Calculated properties

Formula  Symmetry  Method  E_f [eV atom⁻¹]
C15H11FN2O3S  P-1  r2SCAN+rVV10  -0.22
Na2PdSeS  Cmc21  DFT (r2SCAN)  -0.97
Pt6InSn  P4/mmm  DFT (r2SCAN)  -0.43
Nb2VAu  P4/mmm  DFT (r2SCAN)  -0.05
Zr6CuAs2  P-62m  DFT (r2SCAN)  -0.74
Y5Ga2Si2  Cmce  DFT (r2SCAN)  -0.72
La3PdZn2  P4/mmm  DFT (r2SCAN)  -0.48
Sc3ZrNi4  R-3m  DFT (r2SCAN)  -0.44